Computed values

Compound	Space group	System	Theory	Remark	Pair binding energy (positive when binding is favorable) [eV]
Ru	No. 194	Cl-N complex (off-center substitutional Cl at the Ru site, interstitial N), supercell: 96 sites, separation: 2.50 Å, shared host neighbors: none, Ru neighbors: 3 for Cl, 5 for N	PBEsol on rescaled r²SCAN geometries	not checked against measurements; may include binding to the vacancy beside Cl; the interaction reaches far, so further shells and periodic images may matter	1.040